Task: estimate the HSE06 result for a sheet of Zr3SeS5.
Answer: electron affinity 5.00 eV

Q: What does PBEsol give for the (001) surface of NaAsF6 [Fm-3m] (4.0 Å film)?
A: The avg. NN distance rNN is 1.826 Å, the extent of the slab's atomic coordinates along the surface normal is 3.475 Å and the shortest interatomic distance d_min is 1.737 Å.

Task: estimate the PBEsol result for In₂Ga₂MgCdO₈ [Cm].
Answer: CBM effective mass 0.20 m_0

Q: What does PBE+D3(BJ) give for a neutral Ga-on-Se antisite defect (Ga_Se) (site 1 of 2) in γ-gallium(II) selenide (supercell of 28 atoms)?
A: The net magnetic moment of the simulation cell (spin only) is 1 Bohr magnetons and the maximum local spin moment is 0.111 Bohr magnetons.